Ga₄InAs₅ (No. 160), (11-20) surface, 6.1 Å thin film by LDA (remark: doubtful: it includes the strain energy of another functional's geometry) -> surface energy σ 0.77 J/m^2
PdAgCuIn (P3m1), (11-20) surface, 4.6 Å film by GGA-PBE -> surface energy σ 0.84 J/m^2
PtBaAs (No. 198), (001) surface, 13.6 Å thin film by PET-OMat-S (machine-learned potential) -> surface energy σ 0.57 J/m^2
nadorite (PbSbO₂Cl), (100) surface, 11.4 Å thin film by PET-OMat-S (machine-learned potential) -> surface energy σ 0.44 J/m^2
hexagonal GaMn₃, (0001) surface, 4.2 Å thin film by MACE-MPA-0 (machine-learned potential) -> surface energy σ 1.64 J/m^2
NiNbO4 (P2/c), (001) surface, 7.5 Å film by GGA-PBEsol -> surface energy σ 1.16 J/m^2
B2 CoTi (No. 221), (110) surface, 4.2 Å thin film by r²SCAN (remark: doubtful: it includes the strain energy of another functional's geometry) -> surface energy σ 2.21 J/m^2
tetragonal silver thiogallate, (110) surface, 10.2 Å thin film by GGA-PBE -> surface energy σ 0.33 J/m^2
W₆Nb (No. 12), (110) surface, 13.2 Å thin film by GGA-PBE -> surface energy σ 3.42 J/m^2
ZnMgO₂ (No. 160), (11-20) surface, 6.5 Å thin film by GGA-PBEsol (remark: doubtful: it includes the strain energy of another functional's geometry) -> surface energy σ 1.38 J/m^2
MoWSi₄ (No. 12), (100) surface, 3.9 Å thin film by GGA-PBEsol -> surface energy σ 2.65 J/m^2
Sn₄CuAu₃ (No. 12), (100) surface, 16.1 Å thin film by PET-OMAD-S (machine-learned potential) -> surface energy σ 0.96 J/m^2
ε-Ti2N (P42/mnm), (001) surface, 4.5 Å film by LDA (remark: doubtful: it includes the strain energy of another functional's geometry) -> surface energy σ 3.07 J/m^2
LiH (Fm-3m), (001) surface, 4.0 Å film by PBEsol+D3(BJ) (remark: doubtful: it includes the strain energy of another functional's geometry) -> surface energy σ 0.75 J/m^2
Cr₂TiSi₆ (No. 21), (001) surface, 12.7 Å thin film by MACE-MPA-0 (machine-learned potential) -> surface energy σ 1.92 J/m^2
IrAgCo (No. 44), (100) surface, 4.0 Å thin film by PET-OMat-S (machine-learned potential) -> surface energy σ 1.94 J/m^2
orthorhombic SnAg₃, (100) surface, 4.9 Å thin film by GGA-PBE -> surface energy σ 0.59 J/m^2
Pd₂CoHf₃Ge₃ (No. 38), (010) surface, 11.8 Å thin film by r²SCAN -> surface energy σ 2.10 J/m^2
Mg₂SSe (No. 160), (11-20) surface, 6.2 Å thin film by MACE-MPA-0 (machine-learned potential) -> surface energy σ 0.51 J/m^2
rock-salt zinc oxide (No. 225), (110) surface, 4.6 Å thin film by MACE-MPA-0 (machine-learned potential) -> surface energy σ 1.56 J/m^2
NiCo₂Si₆ (No. 164), (11-20) surface, 7.5 Å thin film by GGA-PBEsol (remark: doubtful: it includes the strain energy of another functional's geometry) -> surface energy σ 1.92 J/m^2
CuGaSSe (P3m1), (11-20) surface, 5.8 Å film by PET-MAD-S 1.6 (machine-learned potential) -> surface energy σ 0.28 J/m^2
Ti2SiGe (P-6m2), (11-20) surface, 3.5 Å film by LDA (remark: doubtful: it includes the strain energy of another functional's geometry) -> surface energy σ 1.74 J/m^2
lautite (CuAsS), (010) surface, 7.7 Å thin film by r²SCAN (remark: doubtful: it includes the strain energy of another functional's geometry) -> surface energy σ 0.49 J/m^2